Computed values

Calculations on TiCoAgAl (space group P4mm) (-3.6% biaxial strain in the (001) plane, other dimensions held) with MACE-MPA-0 (machine-learned potential) (remark: without LO-TO splitting) yield a highest optical phonon frequency at Γ of 340 cm-1.
Calculations on KBiF₆ (space group P4₂/mcm) with GGA-PBE yield a conduction-band effective mass of 1.58 m₀.
With PBE0@PBE, we obtain for chalcopyrite ZnSnP₂ (space group I4̄2d) (+3% uniaxial strain along [001]) a calculated energy band gap of 2.14 eV. In experiments on unstrained ZnSnP2 (I-42d), the band gap is 1.45 eV (298 K).
With PET-OMAD-S (machine-learned potential), we obtain for HfZrCN (space group R3m) (+1% biaxial strain in the (0001) plane) a volume per atom of 12.2 Å3/atom.
With DFT-LDA, we obtain for La₃Ti₂AlO₉ (space group P4/mmm) a D(E) averaged from about 0.4 eV below to about 0.4 eV above EF of 0.261 states/eV per atom.
With GGA-PBE, we obtain for Ti₄Cr₂CN (space group P3̄m1) a magnetization M of 0.50 μ_B/atom.
Calculations on InBNP (space group P6̄m2) with PBE+D3(BJ) yield a ΔEf of 0.40 eV per atom.
Calculations on Ga2NP (space group P3m1) with MACE-MPA-0 (machine-learned potential) yield a min. optical phonon freq. at Γ (imag. as negative) of 89.59 cm-1.
With GGA-PBEsol, we obtain for YO (space group F4̄3m) (-1% biaxial strain in the (110) plane) a density ρ of 4.978 g/cc, an average nearest-neighbor distance of 2.247 Å, a shortest O–neighbor distance in the first coordination shell of 2.247 Å, a longest O bond length in the first coordination shell of 2.250 Å and an out-of-plane strain normal to (110) of 0.870 %.
Calculations on a 2D sheet of Mo₃Nb₂VS₁₂ (+1.5% biaxial strain in its plane) with GGA-PBEsol yield a WF of 6.08 eV.
With HSE06 hybrid DFT, we obtain for AlCl₃ (space group C2/m) (-1% biaxial strain in the (001) plane) a calculated smallest direct gap of 6.655 eV.
With PBE+D3(BJ), we obtain for 1T-PtSe₂ (+1% biaxial strain in the (0001) plane) an a of 3.811 Å, a unit-cell edge length c of 4.739 Å, a density ρ of 9.832 g/cc, an average nearest-neighbor distance of 2.535 Å, a shortest Se–neighbor distance in the first coordination shell of 2.535 Å and a longest Se bond length in the first coordination shell of 2.535 Å. In the lab, unstrained PtSe2 (CdI2 type (C6), P-3m1) shows a = 3.72, c = 5.06 Å. In the lab, unstrained PtSe2 (P-3m1) shows a density of 9.53 g/cm³.
Calculations on Ir₃Ni₅ (space group Cmm2) with PW91 yield a D(E) averaged from about 0.2 eV below to about 0.2 eV above EF of 1.591 states/eV per atom.
Calculations on Ba₂ZrNbO₆ (space group P4/mmm) (-2.4% biaxial strain in the (100) plane) with PET-OMAD-S (machine-learned potential) yield a total energy per atom referenced to zero strain of 20.06 meV per atom and a mean biaxial stress (tension positive) of -9.981 GPa.
Calculations on Na4TiP2O9 (space group Cmme) (+4.5% shear strain between [010] and [100]) with r2SCAN meta-GGA yield a total energy per atom referenced to zero strain of 1.009 meV per atom and a τ of 0.855 GPa.
With r2SCAN meta-GGA, we obtain for TaGe₂Sb (space group R3m) (+3% biaxial strain in the (0001) plane) an out-of-plane strain normal to (0001) of -1.584 %.
With rev-vdW-DF2, we obtain for MoSeTe (space group P-6m2) (+1.2% biaxial strain in the (0001) plane) (remark: without LO-TO splitting) a highest optical phonon frequency at Γ of 325 cm-1.
Calculations on Mg₂Zn₂SSe₃ (space group P3m1) (+0.5% biaxial strain in the (0001) plane) with GGA-PBEsol yield a min. optical phonon freq. at Γ (imag. as negative) of 39.87 cm-1, a one-third of the trace of the high-frequency dielectric tensor of 5.710 and a directionally averaged long-wavelength refractive index of 2.390.
Calculations on HfSe₂ (space group P3̄m1) (at 2 GPa) with DFT-LDA yield a volume per atom of 22.2 Å3/atom.
Calculations on TaNbN₂ (space group Imm2) with GGA-PBEsol yield a K0 of 351 GPa.
With GGA-PBEsol, we obtain for InGaAsSb (space group Pmm2) a longest In bond length in the first coordination shell of 2.775 Å.
Calculations on a sheet of NbMoS4 (-0.75% uniaxial strain in its plane, at right angles to a shortest lattice vector) with GFN1-xTB (tight binding) yield a D(E) averaged from about 0.2 eV below to about 0.2 eV above EF of 0.823 states/eV per atom, a total energy per atom referenced to zero strain of 0.318 meV per atom and a uniaxial stress (tension positive) of -0.517 N/m.
With GGA-PBEsol, we obtain for CdZn₂SeTe₂ (space group Cm) (+1.2% biaxial strain in the (010) plane) a conduction-band effective mass of 0.07 m₀.
Calculations on Ni₃TeP₃Cl₃ (space group R3) (-0.8% uniaxial strain along [0001]) with DFT-LDA yield a volume per atom of 19.3 Å3/atom.